DFT results

La4RhZn (space group F-43m) | r²SCAN | shear modulus: 16.0 GPa | Young's modulus: 43.2 GPa | Poisson ratio: 0.35 | density: 6.89 g/cm³ | hydrostatic bulk modulus: 46.9 GPa | universal anisotropy index: 0.03
rhombohedral Ge1 Se1 Th2 (space group R3̄m) | r2SCAN+rVV10 | energy of formation: -1.40 eV per atom